{"formula": "cubic TaC", "sg": "Fm-3m, #225", "case": "Hf diffusing by the vacancy mechanism, on the Ta sublattice, in a pair with one Ta vacancy", "xc": "RPBE on r2SCAN geometries", "remark": "not checked against measurements", "E_b(solute–vacancy), with E_b > 0 for attraction [eV]": -0.03}
{"formula": "cubic ScAl", "sg": "Pm-3m, #221", "case": "Ag diffusing by the vacancy mechanism, on the Al sublattice, in a pair with one Al vacancy", "xc": "RPBE on r2SCAN geometries", "remark": "not checked against measurements", "E_b(solute–vacancy), with E_b > 0 for attraction [eV]": -0.02}